First-principles data

Within LDA (VWN), B20 NiSi (space group P213) (+3% uniaxial strain along [110], other dimensions held) is found to have a DOS within ~0.2 eV of EF of 0.360 states/eV per atom.
Within r2SCAN meta-GGA, ordered Ga₄Sn₀.₅Ge₀.₅O₈ (space group P1̄, #2) (-3% equibiaxial strain in (010), other strain components zero) is found to have a mean in-plane stress σ∥ (positive = tensile) of -15.32 GPa.
thulium antimonide (space group P6₃/mmc, #194) was studied in DFT (PBE) (remark: doubtful: the average over energy may be far from the value at the Fermi level itself, and can even change the other way), where its DOS within ~0.2 eV of EF equals 3.991 states/eV per atom.
cubic spinel zinc indate was studied in DFT (PBE), where its theoretical density equals 6.425 g/cm³, its average nearest-neighbor distance ⟨dNN⟩ equals 2.100 Å, its a-axis length equals 9.054 Å and its average of the 6 shortest interatomic distances from the In site equals 2.209 Å.